crystal & space group & case & functional & remark & result \\
\hline
Al3In2BN6 & P1 & - & PBE+D3(BJ) & doubtful: it includes the strain energy of another functional's geometry & ΔEf -0.9 eV per atom \\
RbAuI3 (rubidium gold iodide) & C2/m & (100) slab, d_slab = 5.9 Å & HSE06@PBE & - & electron affinity 4.2 eV \\
C15 HfW2 & - & Y at the Hf position, 1/8 substitution & DFT (PBEsol) & - & energy of substitution 1.2 eV \\
FeB-type LaSi(001) slab & Pnma & d_slab = 11.9 Å & PBE+D3(BJ) & - & mean density of states in a window of roughly ±0.2 eV centred on EF 0.919 states/eV per atom \\
HfSi2 (hafnium silicide) & - & (001)-oriented slab, ~9 Å thick & DFT (PBEsol) & - & cell parameter a 3.659 Å; lattice parameter b 14.39 Å; mean NN distance 2.521 Å; separation of the outermost nuclei along the surface normal 7.528 Å \\
In3Ga2P3As2(11-20) slab & R3m & d_slab = 6.1 Å & DFT (PBEsol) & - & mean NN distance 2.444 Å; film thickness measured between the outermost atomic centers 4.904 Å; smallest interatomic separation 2.313 Å \\
GaAl4As5 (gallium aluminum arsenide) & Imm2 & (100) slab, d_slab = 8.1 Å & r2SCAN meta-GGA & doubtful: it includes the strain energy of another functional's geometry & surface energy γ 0.8 J/m2 \\
ScGaN2 (scandium gallium nitride) & Pmc21 & (010) slab, d_slab = 11.8 Å & DFT (PBEsol) & - & electron affinity 2.2 eV \\